When a freestanding (001)-oriented monoclinic Hf0.5Zr0.5O2 (P21/c) thin film with a thickness of 6 cation layers (interleaved Hf and Zr planes, top and bottom surfaces each with 1 H2O adsorbed per 27 Å² cell) is calculated with r²SCAN+rVV10 (remark: not checked against measurements; sensitive to the arrangement of H), the percent change in the distance between cation planes 1 and 2 with respect to the bulk (counting from the side with the higher vacuum level) is 0.9 %, the percent change in the distance between cation planes 2 and 3 with respect to the bulk (counting from the side with the higher vacuum level) is 0.5 %, the percent change in the distance between cation planes 3 and 4 with respect to the bulk (counting from the side with the higher vacuum level) is 0.6 %, the percent change in the distance between cation planes 4 and 5 with respect to the bulk (counting from the side with the higher vacuum level) is 0.5 % and the percent change in the distance between cation planes 5 and 6 with respect to the bulk (counting from the side with the higher vacuum level) is 0.9 %.
We ran r²SCAN+rVV10 on a free-standing (112) film of 8 cation layers cut from tetragonal (P42/nmc) ZrO2 (indexed on a 3.6 × 3.6 × 5.2 Å cell, with 2 H2O taken up on each face per 37 Å² cell) (remark: not checked against measurements; it may have no barrier to the lower form; only metastable) and found that its percentage change from bulk in the separation of cation layers 1 and 2 (labelled from the surface inwards, mean of upper and lower faces) is -5.3 %, its percentage change from bulk in the separation of cation layers 2 and 3 (labelled from the surface inwards, mean of upper and lower faces) is 3.3 %, its percentage change from bulk in the separation of cation layers 3 and 4 (labelled from the surface inwards, mean of upper and lower faces) is -0.3 % and its percentage change from bulk in the separation of cation layers 4 and 5 (labelled from the surface inwards, mean of upper and lower faces) is 0.5 %.
When a free-standing (001) slab of tetragonal (P42/nmc) HfO2 with 6 cation layers (orientation given for a 3.6 × 3.6 × 5.2 Å bulk cell, each surface carrying 1 adsorbed NH3 per 25 Å²) is calculated with r²SCAN+rVV10 (remark: not checked against measurements; the film left that phase as it relaxed, and what it became depends on the search), the percentage change from bulk in the separation of cation layers 1 and 2 (labelled from the surface inwards, mean of upper and lower faces) is 2.2 %, the percentage change from bulk in the separation of cation layers 2 and 3 (labelled from the surface inwards, mean of upper and lower faces) is 2.8 % and the percentage change from bulk in the separation of cation layers 3 and 4 (labelled from the surface inwards, mean of upper and lower faces) is 2.8 %.
We ran r²SCAN+rVV10 on a free-standing rutile (P42/mnm) SnO2(101) slab with 10 cation layers (zero adsorbate coverage) (remark: this method missed its lab check) and found that its percentage change from bulk in the separation of cation layers 1 and 2 (labelled from the surface inwards, mean of upper and lower faces) is -1.7 %, its percentage change from bulk in the separation of cation layers 2 and 3 (labelled from the surface inwards, mean of upper and lower faces) is 0.5 %, its percentage change from bulk in the separation of cation layers 3 and 4 (labelled from the surface inwards, mean of upper and lower faces) is -0.1 %, its percentage change from bulk in the separation of cation layers 4 and 5 (labelled from the surface inwards, mean of upper and lower faces) is 0.1 % and its percentage change from bulk in the separation of cation layers 5 and 6 (labelled from the surface inwards, mean of upper and lower faces) is 0.0 %.
We ran r²SCAN+rVV10 on a free-standing rutile (P42/mnm) TiO2(100) slab with 6 cation layers (zero adsorbate coverage) (remark: this method missed its lab check) and found that its percentage change from bulk in the separation of cation layers 1 and 2 (labelled from the surface inwards, mean of upper and lower faces) is -2.3 %, its percentage change from bulk in the separation of cation layers 2 and 3 (labelled from the surface inwards, mean of upper and lower faces) is 2.0 % and its percentage change from bulk in the separation of cation layers 3 and 4 (labelled from the surface inwards, mean of upper and lower faces) is -1.1 %.